Relaxed structures from a DFT study of N on O's site next to a vacancy of O in Y2O3 (Ia-3)

They can include metastable forms, forms that only their symmetry keeps from distorting, and reference structures, such as a clean host or a free molecule. Many lattices were held, and may come from another functional. Learned potentials proposed many of the starting structures, and made any amorphous part.

A supercell with the defect (1 N, 46 O and 32 Y atoms, charge +1), relaxed in r2SCAN:
79
Lattice="0 10.6089 0 0 0 -10.6089 -10.6089 0 0" pbc="T T T"
Y -5.302 0.022 -10.605
Y -7.955 2.986 -10.603
Y -0.102 0.125 -10.496
Y -7.794 8.203 -10.463
O -6.804 1.366 -9.564
O -3.8 3.926 -9.558
O -9.064 6.673 -9.519
O -1.509 9.294 -9.521
O -9.213 9.548 -9.293
O -1.066 1.533 -9.219
O -9.54 3.788 -9.227
O -4.276 6.787 -9.222
O -6.308 9.102 -9.197
O -3.935 1.047 -9.122
O -6.672 4.252 -9.125
O -1.363 6.372 -9.078
Y -5.299 2.665 -8.297
Y -10.604 7.957 -8.311
Y -7.615 0.01 -7.962
Y -8.278 5.292 -7.952
Y -2.986 5.316 -7.961
Y -2.331 0.02 -7.916
Y -10.598 2.675 -7.607
Y -5.283 7.932 -7.586
O -9.233 1.021 -6.823
O -1.37 4.251 -6.807
O -6.676 6.353 -6.779
O -3.927 9.57 -6.795
O -6.35 1.486 -6.702
O -4.257 3.811 -6.675
O -9.552 6.826 -6.678
O -1.015 9.133 -6.675
O -9.104 3.92 -6.362
O -1.474 1.382 -6.327
O -3.799 6.689 -6.344
O -6.819 9.248 -6.337
Y -10.605 0.022 -5.29
Y -5.282 0.012 -5.324
Y -7.93 2.344 -5.343
Y -2.638 3.013 -5.295
Y -10.594 5.281 -5.34
Y -5.283 5.312 -5.294
Y -7.94 7.612 -5.285
Y -2.664 8.32 -5.326
O -3.791 1.381 -4.261
O -6.778 3.929 -4.271
O -1.5 6.669 -4.332
O -9.08 9.245 -4.06
O -9.519 1.535 -3.951
O -1.023 3.817 -3.926
O -9.216 6.305 -3.861
O -6.347 6.791 -3.916
O -4.28 9.118 -3.931
O -6.631 1.085 -3.831
O -3.896 4.286 -3.801
O -1.389 9.584 -3.841
Y -0.091 7.853 -3.162
Y -5.257 2.695 -3.002
Y -8.174 0.138 -2.729
Y -7.618 5.279 -2.657
Y -3.003 10.594 -2.653
Y -2.275 5.345 -2.622
Y -0.007 2.662 -2.318
Y -5.31 7.94 -2.307
O -1.382 1.033 -1.478
O -9.216 4.204 -1.499
O -3.919 6.361 -1.498
O -4.271 1.497 -1.379
O -6.342 3.79 -1.381
N -0.903 6.973 -1.355
O -6.836 9.51 -1.445
O -9.131 1.265 -1.053
O -1.491 3.938 -1.045
O -6.781 6.648 -1.038
O -3.873 9.247 -1.049
Y -2.685 2.341 -0.016
Y -5.271 5.289 -0.007
Y -10.596 5.358 -0.026
Y -2.616 7.655 -0.011

A supercell with the defect (1 N, 46 O and 32 Y atoms, charge +1), relaxed in HSE06:
79
Lattice="0 10.6089 0 0 0 -10.6089 -10.6089 0 0" pbc="T T T"
Y -5.299 0.025 -10.602
Y -7.953 2.992 -10.602
Y -0.101 0.138 -10.487
Y -7.783 8.206 -10.455
O -6.799 1.369 -9.561
O -3.803 3.927 -9.559
O -9.063 6.675 -9.521
O -1.502 9.295 -9.526
O -9.212 9.547 -9.299
O -1.067 1.535 -9.216
O -9.536 3.788 -9.225
O -4.273 6.784 -9.221
O -6.309 9.105 -9.193
O -3.933 1.05 -9.124
O -6.672 4.253 -9.126
O -1.363 6.375 -9.08
Y -5.298 2.667 -8.299
Y -10.604 7.957 -8.316
Y -7.608 0.015 -7.958
Y -8.282 5.293 -7.953
Y -2.987 5.317 -7.962
Y -2.328 0.018 -7.917
Y -10.597 2.677 -7.604
Y -5.282 7.93 -7.583
O -9.23 1.022 -6.82
O -1.371 4.249 -6.805
O -6.677 6.355 -6.776
O -3.925 9.568 -6.792
O -6.351 1.487 -6.701
O -4.254 3.813 -6.677
O -9.552 6.824 -6.679
O -1.02 9.137 -6.678
O -9.106 3.921 -6.362
O -1.47 1.38 -6.33
O -3.803 6.689 -6.348
O -6.817 9.248 -6.337
Y -5.282 0.011 -5.322
Y 0.001 0.022 -5.291
Y -7.931 2.343 -5.342
Y -2.639 3.013 -5.296
Y -10.595 5.279 -5.34
Y -5.283 5.31 -5.294
Y -7.94 7.608 -5.285
Y -2.665 8.321 -5.327
O -3.794 1.379 -4.259
O -6.774 3.928 -4.267
O -1.499 6.667 -4.333
O -9.519 1.534 -3.952
O -9.086 9.244 -4.045
O -1.028 3.816 -3.927
O -9.216 6.306 -3.866
O -6.349 6.789 -3.916
O -4.277 9.12 -3.931
O -6.635 1.084 -3.832
O -3.899 4.278 -3.806
O -1.391 9.577 -3.846
Y -0.098 7.843 -3.166
Y -5.258 2.693 -3.003
Y -8.178 0.142 -2.731
Y -7.614 5.28 -2.657
Y -3.004 10.593 -2.653
Y -2.275 5.341 -2.622
Y -0.007 2.665 -2.316
Y -5.311 7.94 -2.305
O -1.381 1.034 -1.473
O -9.214 4.205 -1.497
O -3.921 6.361 -1.499
O -4.266 1.494 -1.378
O -6.342 3.794 -1.382
N -0.911 6.958 -1.363
O -6.845 9.512 -1.438
O -9.136 1.27 -1.058
O -3.878 9.247 -1.053
O -1.487 3.935 -1.047
O -6.776 6.653 -1.038
Y -2.684 2.341 -0.015
Y -5.27 5.291 -0.006
Y -10.598 5.361 -0.032
Y -2.611 7.65 -0.018

A supercell with the defect (1 N, 46 O and 32 Y atoms, charge +1), relaxed in PBEsol:
79
Lattice="0 10.6089 0 0 0 -10.6089 -10.6089 0 0" pbc="T T T"
Y -5.297 0.026 -10.605
Y -7.953 2.993 -10.602
Y -0.1 0.136 -10.489
Y -7.78 8.211 -10.453
O -6.794 1.369 -9.56
O -3.807 3.926 -9.557
O -9.071 6.677 -9.521
O -1.497 9.293 -9.524
O -9.207 9.547 -9.295
O -1.068 1.531 -9.214
O -9.535 3.792 -9.223
O -4.274 6.78 -9.218
O -6.305 9.111 -9.192
O -3.93 1.051 -9.129
O -6.675 4.25 -9.13
O -1.365 6.377 -9.087
Y -5.299 2.666 -8.302
Y -10.602 7.957 -8.319
Y -7.606 0.015 -7.957
Y -8.287 5.293 -7.954
Y -2.991 5.318 -7.962
Y -2.324 0.018 -7.917
Y -10.597 2.677 -7.6
Y -5.283 7.931 -7.578
O -9.228 1.025 -6.814
O -1.373 4.248 -6.801
O -6.68 6.356 -6.774
O -3.923 9.569 -6.789
O -6.352 1.484 -6.702
O -4.254 3.819 -6.679
O -9.551 6.817 -6.681
O -1.02 9.14 -6.68
O -9.111 3.919 -6.363
O -1.468 1.381 -6.329
O -3.807 6.69 -6.347
O -6.81 9.246 -6.339
Y -10.606 0.021 -5.291
Y -5.282 0.012 -5.322
Y -7.932 2.34 -5.342
Y -2.64 3.018 -5.296
Y -10.594 5.279 -5.338
Y -5.285 5.311 -5.295
Y -7.942 7.606 -5.286
Y -2.665 8.326 -5.327
O -3.8 1.382 -4.259
O -6.774 3.928 -4.266
O -1.494 6.67 -4.333
O -9.089 9.245 -4.059
O -9.517 1.529 -3.951
O -1.029 3.82 -3.924
O -9.216 6.307 -3.864
O -6.352 6.786 -3.915
O -4.277 9.124 -3.931
O -6.637 1.089 -3.836
O -3.899 4.28 -3.811
O -1.394 9.577 -3.848
Y -0.1 7.845 -3.167
Y -5.259 2.696 -3.007
Y -8.178 0.138 -2.733
Y -7.612 5.281 -2.655
Y -3.007 10.594 -2.655
Y -2.273 5.342 -2.619
Y -0.005 2.663 -2.313
Y -5.31 7.939 -2.303
O -1.383 1.037 -1.47
O -9.214 4.202 -1.493
O -3.921 6.362 -1.492
O -4.266 1.492 -1.381
O -6.343 3.799 -1.383
N -0.93 6.94 -1.371
O -6.832 9.509 -1.439
O -9.134 1.27 -1.059
O -3.874 9.246 -1.056
O -1.482 3.934 -1.046
O -6.774 6.653 -1.038
Y -2.685 2.337 -0.016
Y -5.273 5.291 -0.005
Y -10.599 5.358 -0.031
Y -2.615 7.647 -0.015

A supercell with the defect (1 N, 46 O and 32 Y atoms, charge +1), relaxed in RPBE:
79
Lattice="0 10.6089 0 0 0 -10.6089 -10.6089 0 0" pbc="T T T"
Y -5.3 0.021 -10.605
Y -7.958 2.982 -10.603
Y -0.107 0.117 -10.506
Y -7.801 8.209 -10.473
O -6.808 1.361 -9.569
O -3.795 3.929 -9.564
O -9.059 6.672 -9.525
O -1.517 9.294 -9.524
O -9.218 9.55 -9.296
O -1.058 1.536 -9.228
O -9.543 3.781 -9.229
O -4.281 6.791 -9.224
O -6.308 9.092 -9.204
O -3.935 1.042 -9.118
O -6.672 4.255 -9.118
O -1.36 6.366 -9.069
Y -5.3 2.664 -8.297
Y -10.603 7.958 -8.312
Y -7.619 0.008 -7.964
Y -8.279 5.293 -7.953
Y -2.986 5.316 -7.962
Y -2.329 0.02 -7.916
Y -10.596 2.675 -7.608
Y -5.284 7.929 -7.587
O -9.236 1.013 -6.829
O -1.368 4.255 -6.812
O -6.674 6.349 -6.784
O -3.929 9.573 -6.802
O -6.349 1.491 -6.702
O -4.262 3.802 -6.672
O -9.556 6.834 -6.672
O -1.01 9.128 -6.672
O -9.1 3.923 -6.357
O -1.478 1.378 -6.322
O -3.791 6.686 -6.34
O -6.829 9.252 -6.333
Y -10.603 0.02 -5.288
Y -5.283 0.012 -5.325
Y -7.93 2.344 -5.343
Y -2.638 3.013 -5.295
Y -10.593 5.284 -5.337
Y -5.282 5.312 -5.293
Y -7.942 7.614 -5.281
Y -2.662 8.321 -5.324
O -3.786 1.378 -4.267
O -6.782 3.931 -4.274
O -1.5 6.673 -4.324
O -9.074 9.245 -4.052
O -9.523 1.542 -3.955
O -1.02 3.813 -3.927
O -6.343 6.798 -3.92
O -4.284 9.11 -3.935
O -6.627 1.082 -3.823
O -3.896 4.292 -3.794
O -9.219 6.301 -3.847
O -1.385 9.589 -3.829
Y -0.087 7.858 -3.146
Y -5.255 2.697 -3.001
Y -8.175 0.138 -2.726
Y -7.619 5.277 -2.656
Y -3.004 10.593 -2.655
Y -2.272 5.349 -2.618
Y -0.007 2.662 -2.32
Y -5.311 7.94 -2.308
O -1.38 1.029 -1.492
O -9.219 4.204 -1.505
O -3.92 6.357 -1.503
O -6.833 9.509 -1.454
O -4.274 1.502 -1.377
O -6.339 3.782 -1.377
N -0.895 6.985 -1.341
O -9.126 1.256 -1.048
O -1.495 3.944 -1.039
O -6.791 6.645 -1.037
O -3.863 9.248 -1.047
Y -2.684 2.342 -0.018
Y -5.274 5.289 -0.006
Y -10.595 5.363 -0.029
Y -2.614 7.654 -0.011
